DFT results

formula, symmetry, case, method, N(E) within ~0.2 eV of EF [states/eV per atom], ⟨vF⟩ [10⁵ m/s]
Ni₂W, #71, "(001)-plane biaxial strain: +2%, cell clamped out of plane", WC, 0.633, 4.068